Relaxed structures from a DFT study of these cases:
- an S vacancy with added N near the interface of amorphous Al2O3 on monolayer MoS2
- an S vacancy near the interface of amorphous Al2O3 on monolayer MoS2

They can include metastable forms and reference structures, such as a clean host or a free molecule. Learned potentials proposed many of the starting structures, and made any amorphous part.

A periodic cell (Al60H8Mo16NO94S31, charge -1), relaxed in HSE06+D3(BJ):
210
Lattice="12.6898 0 0 0 10.9897 0 0 0 19.6064" pbc="T T T"
S 3.699 7.217 1.383
S 3.691 1.743 1.578
S 6.855 1.74 1.592
S 10.03 1.735 1.607
S 2.092 4.489 1.592
S 5.274 4.489 1.573
S 8.446 4.481 1.593
S 11.623 4.484 1.591
S 0.522 7.228 1.561
S 6.855 7.222 1.581
S 10.021 7.237 1.594
S 2.12 9.97 1.584
S 5.272 9.971 1.57
S 8.443 9.978 1.594
S 11.588 9.976 1.611
S 0.499 1.753 1.656
Mo 2.121 0.825 3.122
Mo 5.261 0.819 3.116
Mo 8.434 0.817 3.133
Mo 3.688 3.577 3.116
Mo 6.857 3.577 3.128
Mo 10.035 3.578 3.135
Mo 8.438 6.305 3.127
Mo 11.627 6.318 3.111
Mo 2.194 6.373 3.058
Mo 5.183 6.359 3.067
Mo 3.701 8.936 3.06
Mo 0.511 9.051 3.108
Mo 6.854 9.057 3.118
Mo 10.021 9.062 3.146
Mo 11.613 0.811 3.15
Mo 0.514 3.597 3.154
N 3.69 7.229 4.09
S 3.694 1.74 4.648
S 5.244 4.537 4.646
S 0.579 7.222 4.637
S 6.797 7.22 4.649
S 2.141 9.913 4.604
S 5.233 9.929 4.638
S 0.531 1.737 4.676
S 6.838 1.737 4.668
S 10.027 1.742 4.661
S 8.438 4.484 4.672
S 11.621 4.523 4.657
S 2.138 4.562 4.651
S 10.034 7.223 4.664
S 8.424 9.972 4.674
S 11.631 9.961 4.672
H 2.014 10.678 6.59
H 8.312 7.003 6.775
H 8.858 1.614 6.944
H 3.185 2.289 7.34
O 11.378 3.468 7.307
O 2.228 2.611 7.39
O 2.209 10.9 7.511
O 11.645 6.5 7.731
O 8.508 6.887 7.713
O 10.544 9.097 7.71
O 12.28 0.627 7.832
O 9.334 1.543 7.771
O 4.714 2.047 7.806
O 0.713 8.859 7.896
Al 11.095 1.967 8.041
O 6.651 4.565 8.022
O 3.885 4.813 8.068
O 1.072 5.312 8.068
Al 12.015 4.797 8.166
Al 10.233 7.49 8.192
Al 11.976 9.856 8.243
Al 1.259 1.323 8.261
Al 0.725 7.1 8.301
O 2.71 7.568 8.326
Al 5.265 3.612 8.4
Al 2.258 4.082 8.413
O 4.551 9.913 8.419
Al 2.451 9.357 8.475
Al 7.117 6.083 8.606
O 5.613 7.149 8.582
Al 5.173 0.615 8.693
Al 3.961 6.43 8.752
O 6.832 1.089 9.151
O 0.476 2.743 9.249
Al 8.58 1.419 9.409
Al 5.495 8.741 9.358
O 2.272 1.1 9.709
O 10.673 1.916 9.786
O 11.571 4.706 9.888
O 10.102 7.145 9.894
O 0.201 7.268 10.011
O 12.02 9.932 10.04
O 2.688 3.803 10.1
O 5.277 3.414 10.198
O 2.119 9.647 10.243
O 9.306 10.976 10.165
O 7.582 6.194 10.313
O 6.845 9.35 10.251
O 4.834 0.558 10.494
O 3.723 6.172 10.514
Al 1.682 2.492 10.629
O 8.02 2.571 10.646
Al 11.808 3.053 10.665
Al 11.515 6.289 10.729
Al 11.065 0.26 10.779
Al 6.215 1.93 10.845
Al 3.108 0.14 10.93
O 4.605 8.59 10.871
Al 0.54 8.805 10.901
Al 4.026 4.473 11.102
Al 8.19 10.064 11.107
Al 8.943 7.104 11.308
O 12.485 1.189 11.381
Al 3.4 7.56 11.618
Al 5.599 9.964 11.724
O 0.563 3.306 11.819
Al 6.841 5.605 11.785
O 9.159 8.795 11.822
O 7.035 0.173 11.992
O 10.582 3.431 12.039
O 2.562 1.676 12.116
Al 8.847 3.112 12.067
O 10.219 6.145 12.078
O 1.738 7.91 12.116
O 5.32 4.981 12.299
O 12.55 5.697 12.255
O 12.042 8.43 12.331
O 3.881 10.363 12.403
O 10.56 10.809 12.496
O 5.861 2.283 12.606
O 2.885 4.384 12.619
O 7.707 4.305 12.665
O 7.75 6.779 12.737
Al 0.682 1.615 12.862
Al 10.531 9.107 13.024
Al 1.006 4.457 13.095
Al 10.952 4.873 13.064
Al 0.436 7.163 13.12
O 6.191 9.026 13.15
O 8.796 1.794 13.198
O 3.996 7.146 13.293
Al 7.067 1.245 13.598
Al 3.177 2.714 13.602
O 1.346 0.056 13.68
Al 10.301 1.055 13.69
Al 6.074 3.808 13.677
Al 3.086 10.838 13.833
Al 3.396 5.599 13.985
O 11.976 1.558 14.084
O 1.458 2.87 14.124
Al 8.124 5.691 14.079
O 1.561 5.89 14.119
Al 4.892 8.421 14.131
O 12.182 4.346 14.304
O 9.641 4.746 14.284
O 9.441 8.643 14.447
O 4.324 3.876 14.469
O 3.694 1.293 14.628
O 12.076 7.147 14.653
Al 7.476 9.146 14.729
O 6.858 2.607 14.8
O 6.563 5.238 14.778
O 6.933 10.9 14.775
O 3.638 9.517 14.885
O 11.679 9.76 14.88
Al 0.236 10.958 15.038
O 9.762 0.44 15.2
Al 12.579 2.83 15.382
O 6.01 8.259 15.461
Al 0.038 5.641 15.657
O 8.483 6.535 15.682
Al 10.131 7.125 15.73
O 3.648 5.872 15.771
Al 9.9 4.34 16.017
Al 12.529 8.384 15.96
Al 10.021 9.801 15.994
O 1.151 9.617 16.075
O 0.504 1.28 16.224
O 10.793 2.815 16.231
Al 4.4 4.334 16.238
Al 4.068 1.428 16.375
O 10.998 5.666 16.379
O 8.235 9.623 16.394
O 0.664 4.113 16.471
Al 2.864 9.53 16.464
Al 7.055 0.016 16.615
Al 7.008 2.744 16.561
Al 7.089 5.494 16.555
O 0.955 7.001 16.593
Al 9.839 1.391 16.67
O 10.886 8.35 16.735
O 5.722 1.307 16.842
O 3.343 3.001 16.787
O 8.326 4.117 16.755
O 5.897 4.08 17.017
O 8.145 1.432 17.119
Al 2.633 6.617 17.064
Al 5.561 8.073 17.149
O 2.994 0.196 17.16
O 3.628 8.142 17.261
O 10.562 10.978 17.455
Al 1.967 3.813 17.599
O 6.315 6.645 17.613
Al 1.355 0.79 17.658
O 5.944 9.771 17.668
H 11.322 10.822 18.04
O 2.654 5.278 18.135
O 1.526 2.356 18.54
H 5.54 10.152 18.451
O 0.358 10.744 18.583
H 1.072 2.348 19.403
H 0.638 10.259 19.358

A periodic cell (Al60H8Mo16NO94S31, net moment 1 μB), relaxed in HSE06+D3(BJ):
210
Lattice="12.6898 0 0 0 10.9897 0 0 0 19.6064" pbc="T T T"
S 3.612 7.215 1.375
S 0.429 7.227 1.544
S 3.607 1.726 1.565
S 6.773 1.736 1.578
S 9.944 1.741 1.589
S 0.41 1.751 1.64
S 2.008 4.473 1.584
S 5.185 4.472 1.56
S 8.357 4.482 1.579
S 11.541 4.482 1.579
S 6.777 7.226 1.565
S 9.937 7.239 1.579
S 2.03 9.965 1.569
S 5.197 9.969 1.556
S 8.364 9.983 1.575
S 11.499 9.984 1.586
Mo 2.091 6.357 3.049
Mo 3.617 8.955 3.047
Mo 2.028 0.812 3.105
Mo 5.184 0.807 3.103
Mo 8.352 0.819 3.118
Mo 11.524 0.814 3.134
Mo 0.434 3.59 3.145
Mo 3.603 3.559 3.107
Mo 6.764 3.572 3.113
Mo 9.949 3.581 3.121
Mo 5.116 6.344 3.055
Mo 8.352 6.312 3.11
Mo 11.542 6.322 3.096
Mo 0.416 9.054 3.086
Mo 6.778 9.059 3.102
Mo 9.939 9.067 3.127
N 3.605 7.218 4.018
S 3.608 1.719 4.636
S 2.054 4.54 4.639
S 5.159 4.518 4.632
S 11.534 4.522 4.647
S 0.478 7.23 4.614
S 6.723 7.226 4.628
S 9.951 7.229 4.644
S 2.037 9.91 4.58
S 5.163 9.929 4.623
S 0.442 1.731 4.661
S 6.757 1.733 4.652
S 9.938 1.746 4.652
S 8.35 4.486 4.656
S 8.348 9.977 4.661
S 11.541 9.966 4.656
H 1.985 10.619 6.584
H 8.334 6.972 6.775
H 9.06 1.988 7.077
H 3.218 2.31 7.329
O 11.391 3.496 7.329
O 2.252 2.614 7.365
O 2.276 10.881 7.466
O 11.659 6.558 7.69
O 8.519 6.878 7.716
O 10.565 9.121 7.659
O 12.351 0.627 7.834
O 4.724 2.027 7.783
O 9.46 1.637 7.873
O 0.756 8.874 7.862
O 6.633 4.553 8.012
O 3.852 4.773 8.117
Al 12.015 4.871 8.12
O 1.079 5.324 8.063
Al 1.342 1.295 8.231
Al 11.26 2.019 8.176
Al 10.242 7.529 8.186
Al 12.005 9.855 8.222
Al 0.773 7.123 8.299
O 2.731 7.557 8.315
Al 5.248 3.593 8.409
O 4.554 9.884 8.43
Al 2.2 4.036 8.48
Al 2.513 9.356 8.473
Al 7.119 6.064 8.61
O 5.613 7.124 8.589
Al 5.161 0.601 8.698
Al 3.957 6.4 8.771
O 6.83 1.067 9.129
O 0.503 2.749 9.204
Al 8.549 1.391 9.4
Al 5.52 8.718 9.371
O 2.358 1.087 9.668
O 11.578 4.814 9.849
O 10.879 1.917 9.932
O 10.11 7.199 9.889
O 0.24 7.296 9.999
O 12.032 9.895 10.005
O 9.366 0.028 10.159
O 5.259 3.375 10.198
O 2.631 3.739 10.162
O 6.882 9.343 10.238
O 2.163 9.637 10.236
O 7.601 6.182 10.309
O 4.862 0.529 10.504
O 3.702 6.147 10.527
O 8.031 2.566 10.629
Al 1.615 2.366 10.652
Al 11.79 3.263 10.674
Al 11.534 6.387 10.743
Al 11.229 0.279 10.805
Al 3.131 0.127 10.946
Al 6.216 1.913 10.854
O 4.648 8.557 10.889
Al 0.582 8.831 10.899
Al 3.999 4.436 11.106
Al 8.233 10.09 11.075
Al 8.942 7.13 11.307
O 0.156 0.929 11.382
Al 3.422 7.545 11.632
Al 5.635 9.95 11.73
O 0.502 3.24 11.831
Al 6.845 5.601 11.78
O 9.171 8.822 11.824
O 7.066 0.172 11.98
O 10.566 3.525 12.017
O 2.615 1.656 12.143
Al 8.853 3.115 12.054
O 10.248 6.221 12.091
O 1.762 7.918 12.126
O 12.572 5.69 12.238
O 5.326 4.958 12.28
O 12.059 8.411 12.305
O 3.913 10.338 12.416
O 10.65 10.822 12.485
O 5.891 2.273 12.611
O 2.879 4.372 12.634
O 7.719 4.308 12.666
O 7.751 6.784 12.727
Al 0.758 1.538 12.908
Al 10.555 9.105 13
Al 1.008 4.426 13.086
Al 10.959 4.931 13.075
Al 0.463 7.157 13.115
O 8.84 1.795 13.186
O 6.218 9.023 13.165
O 4.014 7.129 13.311
Al 7.101 1.245 13.597
Al 3.206 2.705 13.609
Al 10.335 1.042 13.692
Al 6.097 3.806 13.671
O 1.417 0.033 13.782
Al 3.152 10.833 13.858
Al 3.392 5.589 13.998
O 12.009 1.547 14.073
O 1.48 2.854 14.126
Al 8.127 5.713 14.082
O 1.562 5.876 14.122
Al 4.917 8.406 14.14
O 12.191 4.343 14.292
O 9.653 4.788 14.287
O 9.478 8.649 14.44
O 4.35 3.874 14.463
O 3.746 1.296 14.647
O 12.095 7.146 14.645
Al 7.498 9.143 14.728
O 6.893 2.61 14.799
O 6.573 5.241 14.784
O 6.962 10.902 14.774
O 3.669 9.503 14.913
O 11.724 9.752 14.903
Al 0.271 10.946 15.094
O 9.789 0.427 15.195
Al 12.598 2.829 15.37
O 6.037 8.245 15.467
Al 0.066 5.64 15.642
O 8.489 6.557 15.685
Al 10.151 7.121 15.724
O 3.649 5.85 15.792
Al 9.925 4.343 16.01
Al 12.547 8.375 15.968
Al 10.046 9.791 15.993
O 0.514 1.293 16.246
O 10.812 2.813 16.21
Al 4.446 4.325 16.221
O 1.159 9.624 16.184
Al 4.099 1.434 16.393
O 11.023 5.666 16.376
O 8.259 9.621 16.394
O 0.688 4.113 16.457
Al 2.891 9.526 16.487
Al 7.085 0.018 16.611
Al 7.043 2.749 16.56
Al 7.116 5.503 16.562
O 0.977 7 16.588
Al 9.865 1.389 16.658
O 10.904 8.34 16.743
O 3.377 3.012 16.801
O 8.355 4.127 16.756
O 5.753 1.309 16.858
O 5.929 4.081 17.026
O 8.176 1.435 17.117
Al 2.647 6.611 17.082
O 3.022 0.199 17.185
Al 5.589 8.071 17.153
O 3.651 8.135 17.285
O 10.582 10.982 17.458
Al 1.988 3.824 17.589
O 6.341 6.646 17.635
Al 1.377 0.791 17.667
O 5.971 9.774 17.666
H 11.352 10.853 18.036
O 2.623 5.293 18.182
H 5.482 10.201 18.373
O 1.552 2.368 18.544
O 0.356 10.846 18.682
H 0.616 10.053 19.144
H 1.036 2.375 19.365
